Task: estimate the HSE06-D3(BJ)//r2SCAN+rVV10 result for the reaction Si2H6 → SiH2(SiH3)* + H* on amorphous HfO2 surface with an OH density of 6.7 nm⁻² (1.19 nm² supercell) (remark: not checked against measurements; one patch of a glass that a learned potential made; other bonds change too).
Answer: annealed-surface reaction energy, separated reactants to adsorbed products -0.22 eV